Within PBE against the same structure, RhO(OH) [R3m] (compare: structure) is found to have an energy in PBE above the lower structure in its try's report of 27 meV per atom.

Within PBE against the same structure, cubic InMg$_3$ [No. 225] (compare: structure) is found to have an energy in PBE above the lower structure in its try's report of 46 meV per atom.

Within PBE against the same structure, B2 GaNi (compare: structure) is found to have an energy in PBE above the lower structure in its try's report of 47 meV per atom.